Computed values

We ran r2SCAN on an In atom (bonded to 5 O; 3.74 Å from the defect) at interstitial H (charge -1; as a hydroxyl; nearest metals Zn at 2.7 Å, In at 2.8 Å, In at 2.8 Å, In at 2.8 Å and Zn at 2.9 Å) in amorphous In-Ga-Zn-O (In:Ga:Zn = 5:1:3) (remark: such values missed their lab check, which had only other elements; a learned potential made the glass; it may ionize in a larger cell; metals trap two of the electrons, and in HSE06 such forms are almost never as stable as charge +1; includes a lasting rearrangement of the glass) and found that its QCC C_Q for In-115 is 301 MHz and its η (EFG) is 0.24.
We ran HSE06 on r2SCAN geometries on an In atom (bonded to 5 O and 1 H; to 6 O without the defect; 2.00 Å from the defect) at an O vacancy holding two H (charge 0; as two H on metals; the missing O was bonded to 2 In, 1 Ga and 1 Zn; nearest metals Zn at 2.0 Å, Ga at 2.4 Å, In at 2.5 Å, In at 2.5 Å and Ga at 3.3 Å) in low-density amorphous InGaZnO$_4$ (4.75 g/cm³) (remark: such values missed their lab check, which had only other elements; a learned potential made the glass) and found that its QCC C_Q for In-115 is -196 MHz.
We ran r2SCAN on an In atom (bonded to 5 O and 1 H; to 5 O without the defect; 2.04 Å from the defect) at interstitial H (charge -1; as H on metal; nearest metals Zn at 1.6 Å, In at 2.0 Å, Zn at 3.0 Å, Ga at 3.1 Å and Zn at 3.2 Å) in amorphous In-Ga-Zn-O (In:Ga:Zn = 5:1:6) (remark: such values missed their lab check, which had only other elements; a learned potential made the glass; usually not the lowest form at this charge) and found that its QCC C_Q for In-115 is -87 MHz and its η (EFG) is 0.82.
We ran HSE06 on r2SCAN geometries on an In atom (bonded to 6 O; 3.24 Å from the defect) at an O vacancy holding one H (charge +1; as H on metal; the missing O was bonded to 3 In and 1 Ga; nearest metals In at 2.2 Å, In at 2.3 Å, Zn at 2.8 Å, In at 2.8 Å and Ga at 3.3 Å) in amorphous In-Ga-Zn-O (In:Ga:Zn = 4:1:1) (remark: such values missed their lab check, which had only other elements; a learned potential made the glass) and found that its QCC C_Q for In-115 is -187 MHz.
When an In atom (neighbours O at 2.10, 2.14, 2.19 and 2.25 Å; H at 1.83 Å; nearest metal Ga at 3.17 Å; 1.83 Å from the defect) at an O vacancy holding one H (charge +1; as H on metal; the missing O was bonded to 2 In and 1 Ga; nearest metals In at 2.1 Å, In at 2.1 Å, Ga at 2.8 Å, Zn at 3.7 Å and Ga at 3.9 Å) in amorphous In-Ga-Zn-O (In:Ga:Zn = 2:1:1) is calculated with HSE06 on r2SCAN geometries (remark: such values missed their lab check, which had only other elements; a learned potential made the glass; includes a lasting rearrangement of the glass), the QCC C_Q for In-115 is -174 MHz and the η (EFG) is 0.41.
We ran r2SCAN with semicore states on an In atom (bonded to 5 O at 2.09 to 2.28 Å) in amorphous In-Ga-Zn-O (In:Ga:Zn = 3:1:2) (defect-free, quenched sample 6) (remark: such values missed their lab check, which had only other elements; a learned potential made the glass) and found that its QCC C_Q for In-115 is 387 MHz.
We ran HSE06 on r2SCAN geometries on an In atom (bonded to 5 O; 3.69 Å from the defect) at interstitial H (charge -1; as H on metal; nearest metals In at 1.8 Å, In at 2.0 Å, In at 2.2 Å, In at 3.0 Å and In at 3.4 Å) in amorphous In2O3 (remark: such values missed their lab check, which had only other elements; a learned potential made the glass; usually not the lowest form at this charge; includes a lasting rearrangement of the glass) and found that its QCC C_Q for In-115 is -136 MHz.
We ran LAK on r2SCAN geometries on an In atom (bonded to 5 O; 3.52 Å from the defect) at an O vacancy holding one H (charge +1; as H on metal; the missing O was bonded to 2 In and 1 Ga; nearest metals Ga at 1.7 Å, In at 2.1 Å, In at 3.3 Å, In at 3.5 Å and Ga at 3.6 Å) in amorphous In-Ga-Zn-O (In:Ga:Zn = 2:3:1) (remark: such values missed their lab check, which had only other elements; a learned potential made the glass) and found that its QCC C_Q for In-115 is -236 MHz.
When an In atom (bonded to 5 O and 1 H; to 5 O without the defect; 2.20 Å from the defect) at interstitial H (charge -1; as H on metal; nearest metals Zn at 1.6 Å, Zn at 1.8 Å, In at 2.2 Å, Zn at 2.6 Å and Zn at 3.4 Å) in amorphous In-Zn oxide (In:Zn = 1:3) is calculated with LAK on r2SCAN geometries (remark: such values missed their lab check, which had only other elements; a learned potential made the glass; usually not the lowest form at this charge; includes a lasting rearrangement of the glass; the sign means little, as η is near 1), the QCC C_Q for In-115 is 159 MHz.
When an In atom (with a share of the trapped electrons; neighbours O at 2.10, 2.10, 2.37 and 2.57 Å; nearest metal In at 2.84 Å; 3.3 Å from the defect) at interstitial H (charge -1; as a hydroxyl; nearest metals Ga at 2.6 Å, Ga at 2.6 Å, In at 2.8 Å, Ga at 3.1 Å and Ga at 3.1 Å) in amorphous In-Ga oxide (In:Ga = 1:5) is calculated with LAK on r2SCAN geometries (remark: such values missed their lab check, which had only other elements; a learned potential made the glass; metals trap two of the electrons, and in HSE06 such forms are almost never as stable as charge +1; the sign means little, as η is near 1), the QCC C_Q for In-115 is 340 MHz and the η (EFG) is 0.91.
We ran HSE06 on r2SCAN geometries on an In atom (bonded to 6 O at 2.11 to 2.27 Å) in amorphous In-Ga-Zn oxide (In:Ga:Zn = 1:1:2) (defect-free, quenched sample 4) (remark: such values missed their lab check, which had only other elements; a learned potential made the glass) and found that its QCC C_Q for In-115 is -182 MHz.
We ran LAK on r2SCAN geometries on an In atom (bonded to 5 O at 2.09 to 2.29 Å) in amorphous In-Zn mixed oxide with a molar In-to-Zn ratio of 2:1 (defect-free, quenched sample 2) (remark: such values missed their lab check, which had only other elements; a learned potential made the glass) and found that its QCC C_Q for In-115 is -110 MHz.
We ran r2SCAN on an In atom (bonded to 5 O; 3.98 Å from the defect) at an O vacancy holding one H (charge -1; as H on metal; the missing O was bonded to 1 In and 3 Zn; nearest metals In at 1.9 Å, Zn at 1.9 Å, Zn at 2.3 Å, Zn at 2.4 Å and Zn at 3.6 Å) in amorphous In-Zn oxide (In:Zn = 1:2) (remark: such values missed their lab check, which had only other elements; a learned potential made the glass; it may ionize in a larger cell; metals trap two of the electrons, and in HSE06 such forms are almost never as stable as charge +1) and found that its QCC C_Q for In-115 is -181 MHz and its η (EFG) is 0.85.
When an In atom (bonded to 5 O; 2.94 Å from the defect) at an O vacancy (charge +2; the missing O was bonded to 2 In and 1 Ga; nearest metals Ga at 2.0 Å, In at 2.0 Å, In at 2.9 Å, In at 3.4 Å and Ga at 3.5 Å) in amorphous In-Ga-Zn oxide (In:Ga:Zn = 1:2:1) is calculated with LAK on r2SCAN geometries (remark: such values missed their lab check, which had only other elements; a learned potential made the glass; includes a lasting rearrangement of the glass; the sign means little, as η is near 1), the QCC C_Q for In-115 is 130 MHz.
We ran LAK on r2SCAN geometries on an In atom (bonded to 5 O at 2.11 to 2.17 Å) in amorphous In-Zn mixed oxide with a molar In-to-Zn ratio of 5:1 (defect-free, quenched sample 2) (remark: such values missed their lab check, which had only other elements; a learned potential made the glass) and found that its QCC C_Q for In-115 is -164 MHz.
We ran r2SCAN with semicore states on an In atom (bonded to 5 O at 2.08 to 2.43 Å) in amorphous In-Ga-Zn oxide (In:Ga:Zn = 10:1:1) (defect-free, quenched sample 3) (remark: such values missed their lab check, which had only other elements; a learned potential made the glass) and found that its QCC C_Q for In-115 is -256 MHz.